Simulation summary

Crystal	Space group	Case	Method	Remark	Result
α-chromium metal	-	-	MVS	-	density of states within about 0.4 eV of the Fermi level 0.741 states/eV per atom
TaNb5As2P4	Cm	neutral V_Nb center (site 3 of 5), supercell size: 36 atoms	r2SCAN	-	density of states within about 0.4 eV of the Fermi level 0.394 states/eV per atom
Y4Zn3In	R-3m	-	PBEsol	-	density of states within about 0.4 eV of the Fermi level 0.822 states/eV per atom
Sr2Au5Al5	Pmmm	Hg_Al center (next to 3 Al and 5 Au), 1 out of 10	r2SCAN-L	-	density of states within about 0.4 eV of the Fermi level 0.382 states/eV per atom
CoNiSi	Pnma	-	WC	-	density of states within about 0.4 eV of the Fermi level 0.792 states/eV per atom
Sb4Se3	R-3m	Te_Se center (site 3 of 3), dopant: Te, 16.7%	MVS	-	density of states within about 0.4 eV of the Fermi level 0.088 states/eV per atom
Zr2NbSe6	-	I_Se center (next to 1 Nb and 2 Zr) in a sheet, 1 out of 18	HSE06	doubtful: the cells may differ in a second way, such as a distortion that only some of them made, so their differences needn't come from the stated change	density of states within about 0.4 eV of the Fermi level 0.319 states/eV per atom
Cr3FeCo4	Fmm2	-	PBEsol	-	density of states within about 0.4 eV of the Fermi level 1.058 states/eV per atom; energy of mixing from CrCo and FeCo in the Pmma structure -41.47 meV/atom
Sr2Cu4ZnSi3	C222	Ge substituting for Si (4-fold site), 1 in 9	HISS	-	density of states within about 0.4 eV of the Fermi level 0.301 states/eV per atom
Ti3Ni	Imm2	-	r2SCAN	-	density of states within about 0.4 eV of the Fermi level 1.087 states/eV per atom
Hf3AuN	R-3m	P_N center, 1 out of 7	r2SCAN+SOC	-	density of states within about 0.4 eV of the Fermi level 0.534 states/eV per atom
YPt2Ge2	P4/nmm	-	vdW-DF3-opt2	-	density of states within about 0.4 eV of the Fermi level 0.516 states/eV per atom